Computed values

Crystal, Symmetry, Functional, Result
TiCs4S4, "P4_2/nmc, tetragonal", r2SCAN+rVV10, density of states effective mass for electrons 13 m_0; effective density of states at the conduction band edge at 300 K 1.2e+21 cm⁻³; CB1–CB2 separation 0.00 eV; hole effective mass mh* 2.2 m_0; mh* (DOS) 6.7 m_0; NV (300 K) 4.4e+20 cm⁻³
VNbMnO6, "Pca2_1, orthorhombic", r2SCAN+U, density of states effective mass for electrons 3.7 m_0; effective density of states at the conduction band edge at 300 K 1.8e+20 cm⁻³; splitting between the lowest CB and the next like-spin CB 0.00 eV; energy separation to the opposite-spin conduction band minimum 0.34 eV; hole effective mass mh* 4.8 m_0; mh* (DOS) 5.8 m_0
CrPu(BO3)2, R-3, r2SCAN+U, density of states effective mass for electrons 20 m_0; effective density of states at the conduction band edge at 300 K 2.2e+21 cm⁻³; splitting between the lowest CB and the next like-spin CB 0.00 eV; energy separation to the opposite-spin conduction band minimum 1.12 eV; mh* (DOS) 41 m_0; NV (300 K) 6.5e+21 cm⁻³
PbLiCsBr4, "P2_1/m, monoclinic", r2SCAN+rVV10, density of states effective mass for electrons 6.0 m_0; effective density of states at the conduction band edge at 300 K 3.7e+20 cm⁻³; CB1–CB2 separation 0.00 eV; hole effective mass mh* 2.3 m_0; mh* (DOS) 4.1 m_0; NV (300 K) 2.1e+20 cm⁻³